Calculated properties

Task: estimate the HSE result for Pt on Si's site in diamond cubic Si (space group Fd-3m) (charge -1, spin 1/2, about C1 symmetry, nucleus: Si with 1 Pt at 2.31 Å and 3 Si at 2.31 to 2.41 Å, 2.31 Å from the atom with the most spin) (remark: not the lowest state that a search found; the ground state is unsure).
Answer: atomic spin population (Voronoi partitioning) -0.001 electrons, Ns↑ − Ns↓ in the atom's PAW sphere -0.004 electrons, p-orbital spin population in the atom's PAW sphere -0.011 electrons and d-projected spin magnetization within the atom's PAW sphere 0.006 electrons

Q: What does DD-PBE0 on HSE06 geometries give for F incorporated on the O sublattice in m-HfO2 (charge 0, spin 1/2, on the O site with 3 Hf at a mean 2.08 Å, about C1 symmetry, nucleus: Hf with 7 O at 2.06 to 2.28 Å, 3.27 Å from the atom with the most spin)?
A: The atomic spin population (Voronoi partitioning) is 0.085 electrons.

Q: What does PBEsol on HSE06 geometries give for P incorporated on the Si sublattice paired with a F interstitial in α-quartz SiO2 (space group P3221, trigonal) (charge +1, spin 1/2, about C1 symmetry, nucleus: Si with 4 O at 1.62 to 1.88 Å and 1 F at 1.64 Å, 1.88 Å from the atom with the most spin) (remark: HSE06, which gave the structure, may spread the hole too far)?
A: The atomic spin population (Voronoi partitioning) is -0.009 electrons.

Task: estimate the HSE result for a C-site vacancy paired with a H interstitial in 4H-SiC (space group P63mc, hexagonal) (4H polytype, charge 0, spin 1/2, on the quasi-cubic site of C, about Cs symmetry, nucleus: Si with 4 C at 1.88 to 1.91 Å, 6.25 Å from the atom with the most spin).
Answer: atomic spin population (Voronoi partitioning) 0.013 electrons, Ns↑ − Ns↓ in the atom's PAW sphere 0.002 electrons, p-orbital spin population in the atom's PAW sphere 0.005 electrons and d-projected spin magnetization within the atom's PAW sphere 0.002 electrons

Q: What does DD-PBE0 on HSE06 geometries give for C incorporated on the Si sublattice paired with C incorporated on the Si sublattice in beta-Si3N4 (space group P63/m, hexagonal) (charge -1, spin 1/2, about C1 symmetry, nucleus: Si with 4 N at 1.72 to 1.74 Å, 2.58 Å from the atom with the most spin) (remark: this charge is never the stable one)?
A: The atomic spin population (Voronoi partitioning) is 0.030 electrons.